{"formula": "Bi2Zr5O13", "sg": "P-1, No. 2", "xc": "r²SCAN", "remark": "with spin-orbit coupling", "energy relative to competing phases [meV per atom]": 68}
{"formula": "PbSnS2", "sg": "Cm", "xc": "vdW-DF3-opt2", "D_calc [g cm⁻³]": 6.44, "energy relative to competing phases [meV per atom]": 18, "experiment": "PbSnS2 (teallite, Pnma): density 6.4 g/cm³"}
{"formula": "HfZr3Sn4O12", "sg": "Pc", "xc": "G0W0@r2SCAN (with r2SCAN's spin-orbit coupling added)", "computed direct bandgap Eg,dir (G0W0 with SOC) [eV]": 2.57, "computed minimum direct gap minus fundamental gap from G0W0 with spin-orbit coupling [eV]": 0.00}
{"formula": "Y5N3Te3", "sg": "Cmcm", "xc": "r²SCAN", "magnetic moment per atom [μB per atom]": 0.00}
{"formula": "K2Ag (10-15)", "sg": "P63/mmc, No. 194", "xc": "r2SCAN+rVV10", "specific surface energy [J/m2]": 0.10}
{"formula": "MgZnAl4O8", "sg": "Pmma, No. 51", "xc": "an optimally tuned hybrid (PBE-based)", "tuned amount of Fock exchange in the short range [%]": 36.0, "Wannier function spread (tuning orbital) [Å²]": 0.86}
{"formula": "Cs3Na2SnP3", "sg": "Cmce, No. 64", "xc": "the study of doping limits (r2SCAN+rVV10, against HSE06's band edges)", "n-type doping limit (E_CBM − EF) [eV]": -0.03, "p-type dopability limit above the valence band edge [eV]": 0.05}
{"formula": "Sc2Rh3Ga9 (11-2)", "sg": "C2/c, No. 15", "xc": "r²SCAN", "specific surface energy [J/m2]": 1.51}
{"formula": "Al4CO4", "sg": "P21", "xc": "HSE06", "computed minimum direct band gap [eV]": 3.75}
{"formula": "inverse spinel MgGa2O4 (211)", "sg": "Imma, No. 74", "xc": "r²SCAN", "specific surface energy [J/m2]": 1.66}
{"formula": "Ce2Ac2O7", "sg": "Fd-3m, No. 227", "xc": "r2SCAN+rVV10", "cell volume per atom [Å³ per atom]": 16.6}
{"formula": "ZnAl6As4Se4", "sg": "P-421m", "xc": "r2SCAN+rVV10", "cell volume per atom [Å³ per atom]": 23.2}